Computed values

Task: estimate the ωB97M(2)//PBE0-D3(BJ) result for the gas-phase reaction NbCl5 + HF → NbFCl4 + HCl (remark: not checked against measurements).
Answer: reaction enthalpy at 298 K -27.1 kJ mol⁻¹

Q: What does ωB97M-V//ωB97X-D3(BJ) give for the gas-phase reaction MoOCl4 + Si(OH)(OSiH3)3 → MoO(OSi(OSiH3)3)Cl3 + HCl (second reactant: a molecular model of a lone silanol; surface modeled: silica) (remark: not checked against measurements; the new group bends back onto the metal, which a surface may not allow)?
A: The enthalpy of reaction at 298 K is -43.8 kJ mol⁻¹, the ΔG of reaction at 100 °C and 1 bar is -19.8 kJ mol⁻¹, the ΔG of reaction at 200 °C and 1 bar is -14.0 kJ mol⁻¹, the ΔG of reaction at 300 °C and 1 bar is -8.4 kJ mol⁻¹ and the ΔG of reaction at 400 °C and 1 bar is -3.0 kJ mol⁻¹.